Simulation summary

When H2 adsorbed on Si-terminated tetragonal MoSi2(112) precovered with 8.1 Cl per nm² (1.24 nm² cell) is calculated with rev-vdW-DF2 (remark: the surface itself rearranges; the layer rearranges into a lower form than its reference; may include a further rebuilding of the surface), the H–H bond length in the adsorbate is 0.75 Å.

We ran rev-vdW-DF2 on the reaction HfI4(g) + 2 SiH2I2(g) → HfSi2(s) + 2 H2(g) + 8 I(g) (remark: this method missed its lab check, putting depositions too far uphill) and found that its reaction energy (electronic) is 14.52 eV, its reaction free energy at 200 °C with each gas at 1 bar is 11.27 eV, its reaction free energy at 300 °C with each gas at 1 bar is 10.60 eV and its reaction free energy at 400 °C with each gas at 1 bar is 9.93 eV.

When the gas-phase protolysis RhCl(CO)2 + PH3 → Rh(PH2)(CO)2 + HCl is calculated with collision-limit rate theory on r2SCAN-D4//ωB97X-D3(BJ) (remark: the same calculation in ωB97M-V missed its lab check on rates; no saddle was found, and the real rate may be far lower; the pair may be trapped as a complex), the base-10 logarithm of an upper limit to the limiting high-pressure rate constant k∞ in cm³ molecule⁻¹ s⁻¹ at 100 °C is -14.8, the base-10 logarithm of an upper limit to the limiting high-pressure rate constant k∞ in cm³ molecule⁻¹ s⁻¹ at 200 °C is -13.6, the base-10 logarithm of an upper limit to the limiting high-pressure rate constant k∞ in cm³ molecule⁻¹ s⁻¹ at 300 °C is -12.9 and the base-10 logarithm of an upper limit to the limiting high-pressure rate constant k∞ in cm³ molecule⁻¹ s⁻¹ at 400 °C is -12.3.

When the band of the Al-O stretch of O bonded to Al and two Zn (one mode per cell) at the reacting site after the step AlMe2* → AlMe* + Me* (earlier: AlMe3 monomer dissociates at its bond to Me) on bare amorphous InGaZnO4 (1.2 nm² cell) is calculated with r2SCAN+rVV10 (remark: not checked against measurements; one small patch, and a learned potential made the glass; the product may have lower forms), the out-of-plane IR intensity per cell is 69 km/mol.

When the ligand transfer F* + CH3COCl → Cl* + CH3COF, which hands Cl to a top Al atom (originally bonded to 3 O and 3 F) on fluorinated α-Al2O3(0001), with 15.3 F per nm² (1.37 nm² cell) is calculated with RPBE//r2SCAN+rVV10 (remark: not checked against measurements; a surface atom is also pulled from its site; the product has a lower form), the energy change of reaction, separated reactants to products after desorption is 1.84 eV and the reaction energy of the product desorption step is -0.20 eV.

When the second transition state in the aqueous cleavage of the Si-O bond of Si(CH3)F2-OSiH3 (a cluster model of a low-k organosilicate) by OH⁻ (3 further explicit waters, etchant at 1 mol/L, associative path; at this point: Si-O breaks) is calculated with B3LYP-D4/C-PCM, the Si–O(leaving group) distance is 2.686 Å and the imag. freq. (abs. value) is 67 cm⁻¹.

When solid Al(C4H11N)(StBu)3 (C4H11N has SMILES CCN(C)C) (molecular solid, Pbca (No. 61), 8 formula units per unit cell) is calculated with rev-vdW-DF2, the density is 1.163 g cm⁻³, the shortest unit-cell edge is 11.519 Å, the median(a, b, c) is 16.460 Å and the lattice constant along the longest cell axis is 22.142 Å.

We ran r2SCAN with semicore states on a Zn atom (bonded to 5 O at 1.99 to 2.20 Å) in amorphous phase of In-Ga-Zn-O with 5:1:3 cation stoichiometry (sample 5, generated by quenching, no defect introduced) (remark: such values missed their lab check; a learned potential made the glass; the sign means little, as η is near 1) and found that its ⁶⁷Zn NMR quadrupolar coupling parameter C_Q is -18.0 MHz.

We ran optB88-vdW//rev-vdW-DF2 on CH₃C(CH₂)N* on Si-terminated CoSi₂(111) precovered with 16.1 Si*/nm² (lateral cell area: 1.12 nm²) (remark: the same calculation in rev-vdW-DF2 missed its lab check on clean surfaces) and found that its formation energy referenced to gas-phase CH₄, NH₃ and H₂ is 2.41 eV and its coverage-induced change in adsorption energy from the clean surface (positive if weaker) is 0.31 eV.

We ran HSE06 on r2SCAN+rVV10 geometries on HfS2 (P-3m1) with P on 2.08% of the S sites (6.2×10²⁰ cm⁻³) (layered bulk, neutral dopants in a periodic supercell, undoped r2SCAN+rVV10 lattice parameters, without SOC) (remark: not checked against measurements; the valence band edge is ill-defined) and found that its calculated mean energy of the in-gap dopant band (minority spin, VBM = 0) is 0.95 eV, its calculated E_bottom(in-gap impurity band, minority spin) − E_VBM is 0.92 eV, its calculated energy above Ev of the top of the minority-spin impurity band in the band gap is 0.99 eV, its occupancy of the minority-spin in-gap impurity band is 0.0 %, its percentage phosphorus character of the dopant-induced in-gap band in the minority spin channel is 34 % and its proportion of the impurity-induced minority-spin gap states on the phosphorus atom's nearest neighbours is 24 %.

When the Pt(111)/wz-AlN(0001)/Pt(111) heterostructure under short-circuit conditions (8 cation planes thick, fcc Pt strained to fit the film, abrupt single-domain model, with 1 N removed and 1 O added for each outermost cation at its top interface) is calculated with TASK on r2SCAN+rVV10 geometries (remark: not checked against measurements; an electrode reconstructed), the Δ[(φn,top + φn,bottom)/2] between polarization states (up − down) is -1.22 eV.

When Zr_Ni in a-Ni₅₅W₄₅ (averaged over sites) is calculated with PBEsol on r2SCAN geometries (remark: not checked against measurements; a learned potential made the glass; only 1 site gave a value; sites were chosen for an easy hop of the host's atom), the binding energy to a neighboring Ni vacancy (positive = attractive) is -0.70 eV.

We ran r2SCAN on HSE06 geometries on Al on Zr's site next to N on O's site in monoclinic ZrO2 [P21/c] (charge -1, spin 1/2, on the O site with 3 Zr at a mean 2.09 Å, about C1 symmetry, nucleus: O with 4 Zr at 2.13 to 2.31 Å, 3.07 Å from the atom with the most spin) (remark: this charge is never the stable one) and found that its eQV_zz/h at the ¹⁷O nucleus is -0.73 MHz and its spin density integrated over the atom's Voronoi cell is 0.013 electrons.

When Ca diffusion by exchange with a vacancy in cubic RuTi [Pm3̄m] (Ti-site substitutional–vacancy pair, vacancy also on the Ti site) is calculated with r²SCAN, the Bader charge of Ca in the lowest-energy configuration is 1.15 e, the magnetic moment of the calcium atom in the minimum-energy configuration is 0 μ_B, the ΔV_rel (ground state) is 2.1 Å^3, the shortest Ca-Ru distance in the lowest-energy state is 2.70 Å and the shortest Ca-Ti distance in the lowest-energy state is 3.09 Å.

We ran r2SCAN+rVV10 on the reaction Si-H* + GaEt3 → Si-Et* + GaHEt2 (ligand's swap with surface hydrogen) on H/Si(100)-(2×1) with one H at each end of every dimer (lateral cell size 1.18 nm²) (remark: its k-points omit Γ, so the gap may be too wide) and found that its highest occupied level of the slab relative to the vacuum level before the reaction is -5.25 eV, its lowest unoccupied energy level of the starting slab with respect to vacuum is -3.56 eV and its highest occupied level of the slab relative to the vacuum level after the reaction and removal of any gaseous product is -5.05 eV.

When a Ga atom (bonded to 4 O; 3.96 Å from the defect) at an O vacancy holding one H (charge +1; as H on metal; the missing O was bonded to 1 In and 2 Zn; nearest metals Zn at 1.9 Å, Zn at 2.0 Å, In at 2.1 Å, In at 3.3 Å and Ga at 3.4 Å) in amorphous phase of In-Ga-Zn-O with 3:1:2 cation stoichiometry is calculated with r²SCAN (remark: not checked against measurements; a learned potential made the glass; without the cell's charged background, about 0.2 eV higher per unit of positive charge; with the core hole its sign may differ), the Ga 1s XPS binding energy shift (initial-state approximation) referenced to the mean of all Ga sites in the defect-free film is 0.22 eV and the initial-state gallium 1s core-electron binding energy minus that of the same atom without the defect is 0.10 eV.

We ran HSE on a Si DB backed by three C atoms near the interface of SiO₂ with the polar faces of 4H-SiC, interface model 3 (0.6 Å into the 4H-SiC from interface 1, the Si face, (0001), of 4H-SiC against SiO2, total charge 0, reaction: Si• + HF → Si-F + H) (remark: one path at one site in one model; not checked against measurements) and found that its reaction energy from isolated reactants to isolated products is -0.52 eV.

When one adsorbed Au atom on the bare (110) surface of GaAs is calculated with r2SCAN+rVV10 (remark: this method missed its lab check on metal adatoms), the adsorption energy relative to the free atom (negative = bound) is -2.468 eV.

When Al(CH₂CHCH₂)(C₂H₅)* → Al(CH₂CHCH₂)* + C₂H₅* on Al-terminated Ni₂Al₃(101̄1) is calculated with rev-vdW-DF2 (remark: this method puts whole depositions too far uphill), the reaction energy with each species adsorbed separately is -0.16 eV.

When cleavage through a sheet of Bi on N sites in the (10-10) plane of AlN [P63mc] (wurtzite structure, 1.62 Bi per nm² or 1 per 4 primitive cells of the plane, neutral cell, cut between atomic planes 1.79 Å apart, with Al and N outermost on both sides) is calculated with r²SCAN, the unrelaxed cleavage energy at full separation is 4.928 J/m^2.

When cleavage fracture on (101̄0) planes in hexagonal yttrium [P6₃/mmc] (interlayer spacing 2.13 Å at the cleavage plane) is calculated with r²SCAN (remark: not checked against measurements; a lower, probably false magnetic state was set aside), the ideal work of separation to form two surfaces relaxed with (1×1) periodicity is 2.08 J/m^2, the unrelaxed work of separation (both surfaces combined) is 2.15 J/m^2, the maximum traction under rigid separation is 9.05 GPa, the opening δ at σ_max is 1.05 Å and the unrelaxed work of separation per bond broken is 0.47 eV.

When the point defect Ga_Ta in cubic tantalum [Im3̄m] is calculated with r²SCAN (remark: not checked against measurements), the heat of solution of Ga from bulk gallium is -0.39 eV.

When the point defect Agᵢ in cubic ordered Ga₀.₇₅Al₀.₂₅P [P4̄3m] (chemically ordered alloy) is calculated with DD-RSH-CAM, the d_min(Ag–P), q = +1 is 2.47 Å and the d_min(Ag–P), q = -1 is 2.32 Å.

We ran r2SCAN with semicore states on an O atom (bonded to 2 Ga and 1 Zn at 1.78 to 2.22 Å) in amorphous phase of In-Ga-Zn-O with 1:4:1 cation stoichiometry (sample 5, generated by quenching, no defect introduced) (remark: such values missed their lab check; a learned potential made the glass) and found that its ¹⁷O NMR quadrupolar coupling parameter C_Q is 5.16 MHz.

We ran LDA on PBEsol geometries on chemical (antisite) disorder in tetragonal Ru₂Al₃ [I4/mmm] (LRO parameter η = 0.90 (η = 1 perfectly ordered, η = 0 random), spins initialized parallel) (remark: relaxed without spin) and found that its mean absolute local magnetic moment is 0.01 μ_B and its highest absolute value of the atom-resolved magnetic moments mi is 0.98 μ_B.

When the prereaction complex for gas-phase formation of WBr₂F₃ and HBr from WBr₃F₂ and HF by protonolysis (multiplicity = 2) is calculated with ωB97X-D3(BJ), the W–Br distance (bond broken in the reaction) is 2.50 Å, the W–Br Mayer BO (bond cleaved in the reaction) is 0.88, the H–F distance (bond broken in the reaction) is 0.95 Å, the H–F Mayer BO (bond cleaved in the reaction) is 0.87, the r(W–F) for the bond made in the reaction is 2.35 Å and the W-F MBO (bond formed on reaction) is 0.24.

When Si₃H₈* → SiH₃SiH₂SiH₂* + H* over Si-terminated NbSi₂(101̄2) in the presence of 7.8 CH₃ per nm² (lateral cell area: 1.53 nm²) is calculated with rev-vdW-DF2 (remark: the surface itself rearranges; may include a further rebuilding of the surface; getting through the layer probably has a higher barrier), the dTS(Si-H), breaking bond is 2.05 Å, the imaginary frequency of the transition state (magnitude, rigid slab) is 316 cm⁻¹, the net atomic Bader charges summed over the adsorbate in the transition state is -0.62 e and the E_ZPE(TS) − E_ZPE(IS) is -0.06 eV.

We ran HSE on a C vacancy near the interface of Al2O3 on 4H-SiC(0001) (1.4 Å into the 4H-SiC from interface 1, the Si face, (0001), of 4H-SiC against Al2O3, at a site bonded to 4 Si) (remark: one site in one model; the defect moves or rebonds away from this site; this method missed its lab check) and found that its isotropic 29Si hyperfine parameter at the most spin-polarized atom in charge state +1 is -105.9 MHz.

We ran ωB97M-V/SMD//B3LYP-D4 on H₃PO₄-facilitated water attack on cluster-modeled SiO₂ (SiF₃-OSi(OSiH₃)₃) with Si-O bond rupture in an aqueous medium (3 additional explicit water molecules, 1 M etchant, associative mechanism) (remark: this method missed its lab check) and found that its electronic energy ΔE of the prereaction complex referenced to the free reactants is -49.7 kJ/mol, its electronic energy of INT1 (adduct) relative to the isolated reactants is -72.1 kJ/mol, its electronic energy change from the isolated reactants to transition state 2 (hydrogen transfer) is -61.7 kJ/mol, its relative electronic energy of the second intermediate (adduct, separated reactants set to zero) is -80.0 kJ/mol, its electronic energy of TS3 (2 H transfers) relative to the separated reactants is -38.6 kJ/mol and its electronic energy of TS4 (Si–O bond cleavage) relative to the separated reactants is -39.5 kJ/mol.

We ran TASK on Mg_Ga near the a-Al₂O₃/a-InGaZnO₄ interface (layer: amorphous InGaZnO₄, distance from interface 2: 0.2 Å, bonded atoms: 5 O) (remark: one site in one model; shallow levels aren't counted) and found that its equilibrium charge state for EF = E_VBM of a-InGaZnO₄ is 1 e and its thermodynamically stable charge state for EF at the a-InGaZnO₄ CBM is -1 e.

We ran r2SCAN on HSE06 geometries on the point defect Zn_Hf in ordered Hf₀.₅Zr₀.₅O₂ [Pc] (polar orthorhombic phase, Hf and Zr in alternate (001) planes, charge -1, spin 1/2, about C1 symmetry, nucleus: O with 1 Hf at 2.00 Å, 1 Zr at 2.09 Å and 1 Zn at 2.16 Å, 2.68 Å from the atom with the most spin) (remark: this charge is never the stable one; in a test radical the isotropic part was over 25% off the all-electron value) and found that its isotropic ¹⁷O HFCC is -10.3 MHz and its ¹⁷O anisotropic hfi parameter (A∥ − a)/2 is -10.4 MHz.

We ran r2SCAN+rVV10 on Pca2₁ ZrO₂ with 6.25% Nd on cation sites, compensated by vacancies on 1.56% of O sites ((001) film, -2% biaxial strain, one Zr₃₀Nd₂O₆₃ SQS) and found that its mean Bader charge on Nd atoms is 2.20 e, its mean Bader charge on Zr atoms is 2.68 e and its mean Bader charge on O atoms is -1.35 e.